Computed values

CaCuO2 [Cmmm], +0.5% uniaxial strain along [001]; PBEsol; volume: 11.6 Å³ per atom
Nb2AlC [P63/mmc], on the lattice of Zr2AlC; r²SCAN; density of states within about 0.2 eV of the Fermi level: 0.476 states/eV per atom; shear modulus (Hill average): 74.04 GPa; Young's modulus (Hill average): 162.2 GPa; elastic constant C11: 166.2 GPa; elastic constant C12: 5.98 GPa; elastic constant C13: 28.88 GPa [measured: unstrained Nb2AlC (P63/mmc): shear modulus 117 GPa, Young's modulus 294 GPa (ceramic)]
Zr3Br2Cl4 [P3m1]; LDA; calculated smallest direct gap: 1.347 eV
La2FeIr4Ga3 [P-4m2]; PET-OMat-S (machine-learned potential) (remark: not the ground state; without LO-TO splitting); highest zone-center phonon frequency: 236 cm⁻¹